r²SCAN+rVV10 run on Be-substituted rutile TiO₂ with interstitial hydrogen (16-f.u. supercell, 1 Be_Ti, 2 H_i), lowest-energy configuration found, relaxed to zero stress, space group P1, parent rutile axes with a ≤ b (remark: this method missed its lab check; the rutile cell is partly reconstructed; the rutile cell can't hold a distortion that may lower it; the cell is polar, so this may be a frozen ferroelectric's response; undoped rutile TiO2 comes out much too soft) finished: soft-mode frequency along a = 84 cm-1, soft-mode frequency along b = 162 cm-1, soft-mode frequency along c = 78 cm-1, soft-mode share of the ionic permittivity along a = 0.10, soft-mode share of the ionic permittivity along b = 0.41, soft-mode share of the ionic permittivity along c = 0.32
DFT-LDA run on perovskite CaTiO3, (001) film at -3% biaxial strain, space group Pm, pseudocubic axes a ≤ b (remark: the same calculation in r2SCAN+rVV10 missed its lab check; the cell is polar, so this may be a frozen ferroelectric's response; r2SCAN+rVV10 missed a lab check of how strain shifts anatase's soft mode) finished: soft-mode frequency along a = 225 cm-1, soft-mode frequency along b = 168 cm-1, soft-mode frequency along c = 136 cm-1, soft-mode share of the ionic permittivity along a = 0.53, soft-mode share of the ionic permittivity along b = 0.12, soft-mode share of the ionic permittivity along c = 0.35
DFT-LDA run on perovskite (SrTiO₃)_8 cell with 1 O missing and Ga occupying 2 of the Ti positions, lowest arrangement found, stress-free, space group Pmm2, pseudocubic axes a ≤ b ≤ c (remark: the same calculation in r2SCAN+rVV10 missed its lab check; the cell is polar, so this may be a frozen ferroelectric's response; omits the quantum motion that keeps real SrTiO3 non-polar) finished: soft-mode frequency along a = 136 cm-1, soft-mode frequency along b = 129 cm-1, soft-mode frequency along c = 83 cm-1, soft-mode share of the ionic permittivity along a = 0.42, soft-mode share of the ionic permittivity along b = 0.27, soft-mode share of the ionic permittivity along c = 0.66
DFT-LDA run on Al-substituted rutile TiO₂ (8-f.u. supercell, 2 Al_Ti, 1 oxygen vacancy), lowest-energy configuration found, (110) film epitaxially strained to SnO₂, space group P1, axes of the ideal rutile cell with a ≤ b (remark: the same calculation in r2SCAN+rVV10 missed its lab check; the cell is polar, so this may be a frozen ferroelectric's response; r2SCAN+rVV10 missed a lab check of how strain shifts anatase's soft mode; undoped rutile TiO2 comes out much too soft) finished: soft-mode frequency along a = 95 cm-1, soft-mode frequency along b = 95 cm-1, soft-mode frequency along c = 78 cm-1, soft-mode share of the ionic permittivity along a = 0.19, soft-mode share of the ionic permittivity along b = 0.10, soft-mode share of the ionic permittivity along c = 0.32
DFT-LDA run on MgO:Be (rock salt, 4 Be_Mg in 16 f.u.), 0% equibiaxial strain in the (111) film plane, single quasirandom cell in space group P1, a ≤ b ≤ c in the pseudocubic frame (remark: the same calculation in r2SCAN+rVV10 missed its lab check; for one orientation of the dopants; r2SCAN+rVV10 missed a lab check of how strain shifts anatase's soft mode) finished: soft-mode frequency along a = 387 cm-1, soft-mode frequency along b = 387 cm-1, soft-mode frequency along c = 397 cm-1, soft-mode share of the ionic permittivity along a = 0.17, soft-mode share of the ionic permittivity along b = 0.10, soft-mode share of the ionic permittivity along c = 0.08
DFT-LDA run on perovskite SrTiO3 with 2 Al for Ti and 1 O vacancy in 8 formula units, lowest arrangement found, stress-free, space group Amm2, pseudocubic axes a ≤ b ≤ c (remark: the same calculation in r2SCAN+rVV10 missed its lab check; the cell is polar, so this may be a frozen ferroelectric's response; omits the quantum motion that keeps real SrTiO3 non-polar) finished: soft-mode frequency along a = 156 cm-1, soft-mode frequency along b = 156 cm-1, soft-mode frequency along c = 78 cm-1, soft-mode share of the ionic permittivity along a = 0.24, soft-mode share of the ionic permittivity along b = 0.24, soft-mode share of the ionic permittivity along c = 0.69
r²SCAN+rVV10 run on RP-phase Ca₃Zr₂O₇, (001) film at +2% biaxial strain, space group Cmc21, the ideal Ruddlesden-Popper cell's axes a ≤ b (remark: this method missed its lab check; r2SCAN+rVV10 missed a lab check of how strain shifts anatase's soft mode) finished: soft-mode frequency along a = 180 cm-1, soft-mode frequency along b = 180 cm-1, soft-mode frequency along c = 90 cm-1, soft-mode share of the ionic permittivity along a = 0.19, soft-mode share of the ionic permittivity along b = 0.19, soft-mode share of the ionic permittivity along c = 0.15
DFT-LDA run on RP-phase Sr₂TiO₄, (001)-oriented film under +1% biaxial strain, space group I4/mmm, axes of the ideal Ruddlesden-Popper cell with a ≤ b (remark: the same calculation in r2SCAN+rVV10 missed its lab check; r2SCAN+rVV10 missed a lab check of how strain shifts anatase's soft mode) finished: soft-mode frequency along a = 106 cm-1, soft-mode frequency along b = 106 cm-1, soft-mode frequency along c = 224 cm-1, soft-mode share of the ionic permittivity along a = 0.87, soft-mode share of the ionic permittivity along b = 0.87, soft-mode share of the ionic permittivity along c = 0.31
DFT-LDA run on perovskite-type BaSnO₃, (001)-oriented film under -1% biaxial strain, space group I4/mcm, pseudocubic setting with a ≤ b (remark: the same calculation in r2SCAN+rVV10 missed its lab check; functionals give different space groups; r2SCAN+rVV10 missed a lab check of how strain shifts anatase's soft mode) finished: soft-mode frequency along a = 136 cm-1, soft-mode frequency along b = 136 cm-1, soft-mode frequency along c = 140 cm-1, soft-mode share of the ionic permittivity along a = 0.31, soft-mode share of the ionic permittivity along b = 0.31, soft-mode share of the ionic permittivity along c = 0.26
r²SCAN+rVV10 run on anatase-phase TiO₂ doped with 3 Ti-site and 1 interstitial Sc per 16-formula-unit cell, lowest in energy of the arrangements tried, cell shape and volume relaxed, space group P1, parent anatase cell axes with a ≤ b (remark: this method missed its lab check; the cell is polar, so this may be a frozen ferroelectric's response) finished: soft-mode frequency along a = 65 cm-1, soft-mode frequency along b = 122 cm-1, soft-mode frequency along c = 331 cm-1, soft-mode share of the ionic permittivity along a = 0.21, soft-mode share of the ionic permittivity along b = 0.21, soft-mode share of the ionic permittivity along c = 0.11
r²SCAN+rVV10 run on anatase TiO2 with 4 interstitial H and 1 Ti vacancy in 8 formula units, lowest in energy of the arrangements tried, cell shape and volume relaxed, space group P1, parent anatase cell axes with a ≤ b (remark: this method missed its lab check) finished: soft-mode frequency along a = 273 cm-1, soft-mode frequency along b = 147 cm-1, soft-mode frequency along c = 290 cm-1, soft-mode share of the ionic permittivity along a = 0.15, soft-mode share of the ionic permittivity along b = 0.13, soft-mode share of the ionic permittivity along c = 0.11
DFT-LDA run on RP-phase Ba₄Sn₃O₁₀, I4/mmm, zero stress, ideal RP cell axes, a ≤ b (remark: the same calculation in r2SCAN+rVV10 missed its lab check) finished: soft-mode frequency along a = 127 cm-1, soft-mode frequency along b = 127 cm-1, soft-mode frequency along c = 142 cm-1, soft-mode share of the ionic permittivity along a = 0.19, soft-mode share of the ionic permittivity along b = 0.19, soft-mode share of the ionic permittivity along c = 0.42